crystal, space group, case, theory, surface energy [J/m2]
(010) orthorhombic lithium cuprate surface, "Immm, no. 71", 3.7 Å film, MACE-MPA-0 (machine-learned potential), 0.67
Ga2AlNP2, Cm, "(010) surface, 3.7 Å film", DFT-PBE, 0.54
zinc-blende AlAs, F-43m, "(110) surface, 14.2 Å film", DFT-PBE, 0.71
(11-20) trigonal TaSiC2 surface, "P3m1, no. 156", 4.8 Å film, PET-OMAD-S (machine-learned potential), 2.26